First-principles data

Calculations on CH3CH2OH* → CH2CH2OH* + H* on Ru(0001) with 2.9 trimethylenemethane units per nm² preadsorbed (1.02 nm² cell, tmm: trimethylenemethane) with RPBE//rev-vdW-DF2 (remark: it binds differently on the clean surface) yield an ETS(covered) − ETS(clean), both relative to the gas phase of 2.02 eV.
With RPBE//rev-vdW-DF2, we obtain for the reaction HCOOH* → COOH* + H* on Ir(111) precovered with 3.1 acac per nm² (1.61 nm² cell, acac: acetylacetonate) (remark: the layer has a lower arrangement that the search missed; counts from the reactant's rearranged layer; the top may be too high, as its layer is in a higher form than the reactant's; the search may have missed a lower arrangement of the layer; it binds differently on the clean surface; the clean surface's cell may differ in width) an ETS(covered) − ETS(clean), both relative to the gas phase of 1.10 eV.
Calculations on *Rh(CH2CHCH2)(CO)2 → *Rh(CH2CHCH2)(CO) + *CO on Rh(211) (CO precoverage 7.5 nm⁻²) (in-plane cell area 1.07 nm²) with optB88-vdW//rev-vdW-DF2 (remark: the same calculation in rev-vdW-DF2 missed its lab check on clean surfaces' barriers; it binds differently on the clean surface) yield an ETS(covered) − ETS(clean), both relative to the gas phase of 2.31 eV.
Calculations on the reaction (CH3)2NNH2* → N(CH3)2* + NH2* on Mo(110) precovered with 10.7 F per nm² (1.12 nm² cell) with RPBE//rev-vdW-DF2 (remark: the layer has a lower arrangement that the search missed; the layer rearranges into a higher form than its reference, and a lower one may exist) yield an ETS(covered) − ETS(clean), both relative to the gas phase of 0.15 eV.